Computed values

first-order saddle point for water cleavage of the Mo-O bond of MoO₂(OH)-OMoO₂OH (a cluster model of MoO₃) in the aqueous phase, 2 further explicit waters, in pure water, hydrolysis; at this point: Mo-O breaks by ωB97M-V/SMD//B3LYP-D4 -> WBI of the Mo–O bond to the leaving group 0.06, charge of the central Mo in Knizia's intrinsic atomic orbital scheme 1.95 e, net atomic charge of the leaving O from IAO population analysis -0.71 e
MoO₃ model cluster MoO₂(OH)-OMoO₂OH at the second transition state of its molybdenum–oxygen bond scission by H₃PO₄ in aqueous medium, 1 further explicit water, etchant at 1 mol/L, a path on which the metal first binds the new group; at this point: Mo-O breaks and H transfer by ωB97M-V/SMD//B3LYP-D4 -> WBI of the Mo–O bond to the leaving group 0.28, charge of the central Mo in Knizia's intrinsic atomic orbital scheme 1.93 e, net atomic charge of the leaving O from IAO population analysis -0.76 e